free-standing HfO2 slab (parent phase: monoclinic P21/c, orientation: (110), cation layers: 16), adsorbate-free | r²SCAN+rVV10 (remark: not checked against measurements) | in-plane surface stress τ in the direction of the 5.25 Å cell vector (positive in tension): -2.29 N/m | surface stress ⊥ 5.25 Å cell edge (+ tensile, − compressive): 1.62 N/m | magnitude of the shear component of the surface stress along the 5.25 Å axis: 0.24 N/m
polar o-phase (Pca21) Hf0.5Zr0.5O2 (011) film with 6 layers of metal ions and vacuum on both sides, polarization along c, alternating Hf and Zr planes, 1 F⁻ adsorbed on the positive surface and as many O replaced by F on the negative surface per 37 Å² cell | r²SCAN+rVV10 (remark: not checked against measurements) | in-plane surface stress τ in the direction of the 5.25 Å cell vector (positive in tension): -0.25 N/m | surface stress ⊥ 5.25 Å cell edge (+ tensile, − compressive): 3.91 N/m | magnitude of the shear component of the surface stress along the 5.25 Å axis: 0.15 N/m